First-principles data

[r2SCAN] Ca2GaZn (space group P4/mmm, #123): Vzz(Ca) = -0.17 ×10²¹ V/m², quadrupole asymmetry parameter for calcium = 0.00, Ca NQCC (absolute value) = 0.165 MHz, highest zero-field quadrupole resonance frequency of the Ca nuclei = 0.035 MHz, Vzz(Zn) = 1.22 ×10²¹ V/m², quadrupole asymmetry parameter for zinc = 0.00
[r2SCAN] Ru3ThY2 (space group P-3m1, #164): Vzz(Y) = -0.21 ×10²¹ V/m², quadrupole asymmetry parameter for yttrium = 0.00, Vzz(Th) = -2.97 ×10²¹ V/m², quadrupole asymmetry parameter for thorium = 0.00, Th NQCC (absolute value) = 223 MHz, highest zero-field quadrupole resonance frequency of the Th nuclei = 67.0 MHz